Computed values

With HSE06-D3(BJ)//r²SCAN+rVV10, we obtain for the reaction [C4H11O3P]* + Ru(tmm)(CO)3 → [C4H11O3P]Ru(tmm)(CO)2* + CO (Ru(tmm)(CO)3 = tricarbonyl(trimethylenemethane)ruthenium) at a full inhibitor layer of butylphosphonic acid (bound by BuPO3H2 + OH* → PC4H10O3* + H2O; 3.4 per nm²) on amorphous TiO2 with 4.1 OH per nm² (1.46 nm² cell) (remark: not checked against measurements; an unconfirmed saddle; one patch of a glass that a learned potential made) a transition-state energy referenced to the reactants at infinite separation of 1.05 eV and a ΔE‡ (from the adsorbed state) of 1.81 eV.
Calculations on wurtzite Ga0.75Sc0.25N with Al on 33.3% of the cation sites (stress-free, one quasi-random Ga20Al16Sc12N48 cell, single domain) with r²SCAN+rVV10 (remark: this method missed its lab check) yield a piezo coefficient d33 of 11.0 pm/V, a piezo coefficient d31 of -4.2 pm/V, a piezo coefficient d15 of -3.1 pm/V and a d33,f piezo coefficient of a clamped thin film (c-axis direction) of 6.97 pm/V.
Calculations on PH2(tBu) adsorbed on hydroxylated α-Al2O3(0001), with 15.3 bridging OH per nm² (undissociated, 0.73 molecules/nm²) with r²SCAN+rVV10 yield a substrate deformation energy E_def,sub of 0.03 eV, a distortion energy of the adsorbate, E_dist,ads of 0.01 eV, an interaction term of the adsorption energy, with adsorbate and surface in their deformed geometries of -0.57 eV and an E_ads,nl (nonlocal dispersion part of the adsorption energy) of -0.30 eV.
Calculations on a phosphorus interstitial in gallium arsenide (GaAs) with DD-RSH-CAM (remark: a lower state may be missing; this method missed its lab check) yield a maximum stable charge state of 1 e and a lowest stable defect charge state of -1 e.
Calculations on an N atom (in C6H18N3Sn; bonded to 2 C and Sn) of reacted Sn(NMe2)4 (split into C6H18N3Sn (on Ti) and C2H6N (on Ti)) on clean TiN(100) surface (θ = 0.86 nm⁻²) with r²SCAN+rVV10 (remark: other products may be lower) yield a N-C bond length (min) of 1.44 Å, a longest N-C bond distance of 1.45 Å, a nitrogen–tin bond length of 2.07 Å and a vertical offset Δz from the highest non-H atom of the pre-adsorption surface of 4.6 Å.
With HSE06 on r²SCAN+rVV10 geometries, we obtain for a free-standing (010) film of 4 cation layers cut from polar orthorhombic (Pca21) ZrO2 (polar axis c, with 2 H2O taken up on each face per 27 Å² cell) (remark: the same calculation in r2SCAN+rVV10 missed its lab check; it may have no barrier to the lower form; only metastable) an E_surf (mean of both faces, relative to the crystal and free H2O at 0 K) of -0.06 J m⁻² and a [E(slab + n H2O) − E(bare slab) − n E(H2O)]/n of -1.493 eV.
Calculations on atomic O adsorbed on bare NiSi(010), in the setting Pnma, whose b is the shortest axis (coverage 0.89 per nm²) with RPBE (remark: not checked against measurements; the thin slab distorts; the surface is metastable, as it has a lower form; a bond of the surface opens) yield an adsorption energy (negative if bound) of -5.95 eV and an adsorption energy using one-half the total energy of free O2 as the zero of -3.05 eV.
Calculations on the migration of a substitutional Rh impurity atom into a neighboring V_Nb in niobium (Nb) (Im-3m, cubic) (jump vector (0.5, 0.5, 0.5) in fractional coordinates, jump length 2.86 Å) with GGA-PBEsol (remark: not checked against measurements) yield an activation barrier for the jump of 1.29 eV.
With r²SCAN, we obtain for an H atom (of a hydroxyl; nearest O at 0.974 and 2.14 Å; its O has Ga at 1.96 Å (which has 5 O), Ga at 2.02 Å (5 O), Ga at 2.30 Å (5 O)) at interstitial H (charge -1; as a hydroxyl; nearest metals Ga at 2.5 Å, Ga at 2.6 Å, Ga at 2.6 Å, Ga at 2.7 Å and Ga at 2.8 Å) in amorphous Ga-Zn oxide (Ga:Zn = 5:1) (remark: such values missed their lab check, which had only other elements; a learned potential made the glass; metals trap two of the electrons, and in HSE06 such forms are almost never as stable as charge +1) a NQCC C_Q for ²H of 0.267 MHz and a quadrupole asymmetry parameter η of 0.02.
Calculations on the gas-phase dissociative ionization e⁻ + MoF4(NH2) → MoF4⁺ + NH2 + 2 e⁻ with PBE0-D3(BJ)//ωB97X-D3(BJ) (remark: not checked against measurements) yield a thermochemical threshold at 0 K of 12.42 eV.
With B2GP-PLYP-D3(BJ)//ωB97X-D3(BJ), we obtain for the reaction TaCl3(OH)(g) + e⁻ → TaCl2(OH)⁺(g) + Cl(g) + 2e⁻ (remark: not checked against measurements) a thermochemical threshold at 0 K of 11.40 eV.
Calculations on an O atom (bonded to 4 In; to 3 In without the defect; 3.67 Å from the defect) at interstitial H (charge -1; as a hydroxyl; nearest metals In at 2.4 Å, In at 2.5 Å, In at 2.6 Å, In at 2.7 Å and In at 2.9 Å) in amorphous phase of In-Ga-Zn-O with 10:1:1 cation stoichiometry with r²SCAN (remark: not checked against measurements; a learned potential made the glass; the structure isn't a minimum in HSE06; it may ionize in a larger cell; metals trap two of the electrons, and in HSE06 such forms are almost never as stable as charge +1; includes a lasting rearrangement of the glass; without the cell's charged background, about 0.2 eV higher per unit of positive charge; with the core hole its sign may differ) yield a ΔE_B(O 1s, initial state) with respect to the pristine-film O average of 0.15 eV and an initial-state O 1s core-level binding energy shift relative to the same atom in the defect-free structure of 0.16 eV.
Calculations on a Zn atom (bonded to 4 O; 3.15 Å from the defect) at an O vacancy (charge +2; the missing O was bonded to 2 In and 2 Zn; nearest metals Zn at 2.3 Å, In at 2.4 Å, Zn at 2.5 Å, In at 2.6 Å and Zn at 3.0 Å) in amorphous phase of In-Ga-Zn-O with 5:1:6 cation stoichiometry with LAK on r²SCAN geometries (remark: such values missed their lab check; a learned potential made the glass) yield a C_Q(⁶⁷Zn) of 28.8 MHz.
With HSE06-D3(BJ)//r²SCAN+rVV10, we obtain for the reaction aniline → NHPh* + H* (by N-H scission, opening one of the surface's Si-O bonds) on SiO2 (amorphous, dried, strained exposed Si, 1.4 free OH/nm²) (1.45 nm² of surface per supercell) (remark: not checked against measurements; one patch of a glass that a learned potential made; the slab has a lower form) a reaction energy to the adsorbed products, relative to the separated reactants of -2.09 eV.
Calculations on bis(ethylcyclopentadienyl)ruthenium adsorbed on a full inhibitor layer of butanethiol (bound by BuSH → C4H9S* + ½ H2; 6.1 per nm²), less one molecule per cell, on clean (0001) surface of cobalt (1.47 nm² of surface per supercell) with optB88-vdW//r²SCAN+rVV10 (remark: not checked against measurements) yield an energy change on adsorption of the intact molecule (negative if bound) of -0.75 eV.
With rev-vdW-DF2//r²SCAN+rVV10, we obtain for the reaction [C6H6N]* + HfCl4 → Cl* + [C6H6N]HfCl3 at a full inhibitor layer of aniline (bound by aniline → C6H6N* + ½ H2; 4.3 per nm²) on bare NiAl(110) (0.92 nm² cell) (remark: not checked against measurements; a lower path may exist; from a constrained structure, not a true saddle) a transition-state energy referenced to the reactants at infinite separation of 1.70 eV and a ΔE‡ (from the adsorbed state) of 2.01 eV.